{"formula": "orthorhombic SrCaZnP2", "sg": "Cmc21, no. 36", "case": "(100) facet, 8.2 Å thick", "xc": "SCAN+rVV10", "remark": "doubtful: it includes the strain energy of another functional's geometry", "surface energy [J m-2]": 1.17}
{"formula": "monoclinic CsSnSb", "sg": "C2/m, no. 12", "case": "(110) facet, 8.4 Å thick", "xc": "r2SCAN+SOC", "remark": "doubtful: it includes the strain energy of another functional's geometry", "surface energy [J m-2]": 0.26}
{"formula": "monoclinic Ti3VC2N2", "sg": "C2/m, no. 12", "case": "(010) facet, 6.0 Å thick", "xc": "DFT (LDA)", "remark": "doubtful: it includes the strain energy of another functional's geometry", "surface energy [J m-2]": 3.42}
{"formula": "orthorhombic GaAl2P3", "sg": "C2221, no. 20", "case": "(110) facet, 5.2 Å thick", "xc": "HISS", "remark": "doubtful: it includes the strain energy of another functional's geometry", "surface energy [J m-2]": 1.19}
{"formula": "tetragonal Y5Bi4S", "sg": "I4/m, no. 87", "case": "(110) facet, 6.8 Å thick", "xc": "HSEsol", "remark": "doubtful: it includes the strain energy of another functional's geometry", "surface energy [J m-2]": 0.92}
{"formula": "rhombohedral Cu3Si2", "sg": "R-3m, no. 166", "case": "(10-11) facet, 4.6 Å thick", "xc": "hybrid DFT (HSE06)", "remark": "doubtful: it includes the strain energy of another functional's geometry", "surface energy [J m-2]": 1.01}
{"formula": "trigonal BaSbAs", "sg": "P3m1, no. 156", "case": "(11-20) facet, 9.6 Å thick", "xc": "r2SCAN+SOC", "remark": "doubtful: it includes the strain energy of another functional's geometry", "surface energy [J m-2]": 0.31}
{"formula": "orthorhombic KAuSe", "sg": "Cmcm, no. 63", "case": "(010) facet, 12.2 Å thick", "xc": "optPBE-vdW", "remark": "doubtful: it includes the strain energy of another functional's geometry", "surface energy [J m-2]": 0.30}
{"formula": "hexagonal Rb2NaP", "sg": "P63/mmc, no. 194", "case": "(10-10) facet, 18.2 Å thick", "xc": "r2SCAN+SOC", "remark": "doubtful: it includes the strain energy of another functional's geometry", "surface energy [J m-2]": 0.47}
{"formula": "tetragonal VRu3Si2", "sg": "P4/mmm, no. 123", "case": "(110) facet, 8.2 Å thick", "xc": "DFT (r2SCAN)", "remark": "doubtful: it includes the strain energy of another functional's geometry", "surface energy [J m-2]": 2.02}
{"formula": "monoclinic SrCF", "sg": "C2/m, no. 12", "case": "(010) facet, 6.1 Å thick", "xc": "DFT-PBEsol", "surface energy [J m-2]": 0.68}
{"formula": "tetragonal Ca2MgRh2", "sg": "P4/mbm, no. 127", "case": "(100) facet, 10.4 Å thick", "xc": "TM", "remark": "doubtful: it includes the strain energy of another functional's geometry", "surface energy [J m-2]": 1.32}
{"formula": "tetragonal Ti3W2Zn", "sg": "P4/mmm, no. 123", "case": "(110) facet, 4.5 Å thick", "xc": "r2SCAN+SOC", "remark": "doubtful: it includes the strain energy of another functional's geometry", "surface energy [J m-2]": 2.39}
{"formula": "tetragonal Y2ZnAl", "sg": "P4/mmm, no. 123", "case": "(110) facet, 7.5 Å thick", "xc": "SevenNet-l3i5 (machine-learned potential)", "surface energy [J m-2]": 0.79}
{"formula": "CaMg2Cu2", "sg": "C2/m", "case": "(001) surface, 10.0 Å film", "xc": "hybrid DFT (HSE06)", "remark": "doubtful: it includes the strain energy of another functional's geometry", "surface energy [J m-2]": 0.85}
{"formula": "Ba2PdPH", "sg": "P21/m", "case": "(100) surface, 13.0 Å film", "xc": "DFT (r2SCAN)", "surface energy [J m-2]": 0.23}
{"formula": "tetragonal Cr3B2", "sg": "P4/mbm, no. 127", "case": "(101) facet, 8.9 Å thick", "xc": "hybrid DFT (HSE06)", "remark": "doubtful: it includes the strain energy of another functional's geometry", "surface energy [J m-2]": 4.03}
{"formula": "cubic tantalum dihydride", "sg": "Fm-3m, no. 225", "case": "(111) facet, 10.4 Å thick", "xc": "DFT-PBEsol", "surface energy [J m-2]": 1.30}
{"formula": "BaCaZn", "sg": "P4/nmm", "case": "(110) surface, 5.4 Å film", "xc": "DFT-PBEsol", "surface energy [J m-2]": 0.49}
{"formula": "orthorhombic Ba5Ca", "sg": "Amm2, no. 38", "case": "(110) facet, 9.1 Å thick", "xc": "MACE-MPA-0 (machine-learned potential)", "remark": "doubtful: the cells may differ in a second way, such as a distortion that only some of them made, so their differences needn't come from the stated change", "surface energy [J m-2]": 0.27}
{"formula": "rhombohedral Fe6Co", "sg": "R-3m, no. 166", "case": "(0001) facet, 11.3 Å thick", "xc": "BEEF-vdW", "remark": "doubtful: it includes the strain energy of another functional's geometry", "surface energy [J m-2]": 2.76}
{"formula": "monoclinic ordered PbSnSe0.5Te1.5", "sg": "C2/m, no. 12", "case": "(010) facet, 11.1 Å thick", "xc": "hybrid DFT (HSE06)", "remark": "doubtful: it includes the strain energy of another functional's geometry", "surface energy [J m-2]": 0.34}
{"formula": "La2CoPtGe4", "sg": "Amm2", "case": "(110) surface, 7.6 Å film", "xc": "DFT-PBEsol", "surface energy [J m-2]": 1.34}
{"formula": "tetragonal AgBSe2", "sg": "I-42d, no. 122", "case": "(110) facet, 4.0 Å thick", "xc": "r2SCAN+D3(BJ)-ATM", "surface energy [J m-2]": 0.27}
{"formula": "AcScTeO6", "sg": "P312", "case": "(11-20) surface, 5.4 Å film", "xc": "HISS", "remark": "doubtful: it includes the strain energy of another functional's geometry", "surface energy [J m-2]": 1.23}
{"formula": "tetragonal Y2IrIn", "sg": "P4/mmm, no. 123", "case": "(110) facet, 9.7 Å thick", "xc": "BEEF-vdW", "remark": "doubtful: it includes the strain energy of another functional's geometry", "surface energy [J m-2]": 1.03}
{"formula": "monoclinic Mg2Pd2Ga3", "sg": "C2/m, no. 12", "case": "(001) facet, 6.2 Å thick", "xc": "MACE-MPA-0 (machine-learned potential)", "surface energy [J m-2]": 1.04}
{"formula": "orthorhombic lithium aluminum selenide", "sg": "Pna21, no. 33", "case": "(010) facet, 16.5 Å thick", "xc": "DFT (LDA)", "remark": "doubtful: it includes the strain energy of another functional's geometry", "surface energy [J m-2]": 0.57}
{"formula": "orthorhombic NaOsO3", "sg": "Pnma, no. 62", "case": "(100) facet, 5.4 Å thick", "xc": "DFT-PBEsol", "surface energy [J m-2]": 1.10}
{"formula": "monoclinic Ca2Pd2Ge", "sg": "C2/c, no. 15", "case": "(010) facet, 11.2 Å thick", "xc": "DFT (r2SCAN)", "surface energy [J m-2]": 1.04}
{"formula": "monoclinic Ni5O8", "sg": "C2/m, no. 12", "case": "(100) facet, 13.5 Å thick", "xc": "DFT-PBEsol", "remark": "not the ground state", "surface energy [J m-2]": 0.61}
{"formula": "cubic RuRhZnSn", "sg": "F-43m, no. 216", "case": "(110) facet, 8.7 Å thick", "xc": "DFT (LDA)", "remark": "doubtful: it includes the strain energy of another functional's geometry", "surface energy [J m-2]": 1.93}